Computed values

amorphous Sb35As20Sn15Se30 by r²SCAN+rVV10 (remark: a learned potential made the glass) -> density 5.65 g/cm³
non-crystalline Hf0.7Ta0.16Si0.14O2.08 by r²SCAN+rVV10 (remark: a learned potential made the glass) -> density 8.24 g/cm³
amorphous Ge48Sb5Se29Te18 by r²SCAN+rVV10 (remark: a learned potential made the glass) -> density 5.098 g/cm³, Young's modulus 30.133 GPa, mean coordination 3.023, mean bond length 2.570 Å, formation energy -0.027 eV/atom
non-crystalline Ga0.28As0.36S0.36 by r²SCAN+rVV10 (remark: a learned potential made the glass) -> density 4.06 g/cm³
amorphous Ta76Lu13Sc11 oxide by r²SCAN+rVV10 (remark: a learned potential made the glass) -> density 7.477 g/cm³, Young's modulus 97.677 GPa, mean coordination of the cations 5.793, mean bond length 2.023 Å, formation energy -3.182 eV/atom
non-crystalline Sn0.4Ga0.36Al0.24O1.7 by r²SCAN+rVV10 (remark: a learned potential made the glass) -> density 5.49 g/cm³
a-Sn0.64W0.2Al0.16Ox by r²SCAN+rVV10 (remark: a learned potential made the glass) -> density 6.128 g/cm³, Young's modulus 103.768 GPa, mean coordination of the cations 5.453, mean bond length 1.984 Å, formation energy -2.020 eV/atom
non-crystalline Ge0.21S0.79 by r²SCAN+rVV10 (remark: a learned potential made the glass) -> density 2.44 g/cm³
non-crystalline Ge0.12As0.3Te0.26S0.32 by r²SCAN+rVV10 (remark: a learned potential made the glass) -> density 4.24 g/cm³
non-crystalline Ge0.35As0.31Te0.34 by r²SCAN+rVV10 (remark: a learned potential made the glass) -> density 5.30 g/cm³
non-crystalline Ge0.33Se0.67 by r²SCAN+rVV10 (remark: a learned potential made the glass) -> density 4.08 g/cm³
non-crystalline Ge0.05Sb0.17Te0.2Se0.58 by r²SCAN+rVV10 (remark: a learned potential made the glass) -> density 4.98 g/cm³
amorphous Ge30Te50S20 by r²SCAN+rVV10 (remark: a learned potential made the glass) -> density 4.77 g/cm³
non-crystalline Al0.5B0.5O1.5 by r²SCAN+rVV10 (remark: a learned potential made the glass) -> density 2.55 g/cm³
non-crystalline silicon barium aluminum oxynitride (Ba/(Si+Ba+Al) = 0.22, Al/(Si+Ba+Al) = 0.15, N/(N+O) = 0.19) by r²SCAN+rVV10 (remark: a learned potential made the glass) -> density 3.380 g/cm³, Young's modulus 74.802 GPa, mean coordination of the cations 4.810, mean bond length 2.100 Å, formation energy -2.723 eV/atom
non-crystalline Ta0.81Hf0.13Ge0.06O2.41 by r²SCAN+rVV10 (remark: a learned potential made the glass) -> density 7.566 g/cm³, Young's modulus 97.574 GPa, mean coordination of the cations 5.719, mean bond length 1.976 Å, formation energy -3.028 eV/atom